DFT results

Al3Sc (Pm-3m), L12 structure, in tension along [211], other stresses relaxed by r2SCAN (remark: past the first instability in r2SCAN) -> min. Al-Al distance at max. stress (neighbors defined at zero strain) 2.83 Å, maximum Al-Al distance at maximum stress among pairs that are neighbors at zero strain 3.37 Å, smallest aluminum–scandium separation at maximum stress between atoms that were neighbours at zero strain 2.83 Å, max. Al-Sc interatomic distance at max. stress (zero-strain neighbor list) 3.37 Å
Al2Pt (Fm-3m), CaF2-type, under pure shear stress on (111) along [-1-12] by r2SCAN (remark: past the first instability in r2SCAN) -> min. Al-Al distance at max. stress (neighbors defined at zero strain) 2.86 Å, maximum Al-Al distance at maximum stress among pairs that are neighbors at zero strain 3.29 Å, smallest platinum–aluminum separation at maximum stress between atoms that were neighbours at zero strain 2.54 Å, max. Pt-Al interatomic distance at max. stress (zero-strain neighbor list) 2.57 Å